Calculated properties

Formula  System  Theory  Final-state length of the newly formed Al–Cl bond [Å]
clean α-Al₂O₃(11̄02) surface  etch step *Al + *OH + HCl(g) → *Al-Cl + H2O(g) (HCl turning OH into H2O; once the site has reacted with 1 HCl), simulation box with 1.22 nm² in-plane area  r²SCAN+rVV10  2.15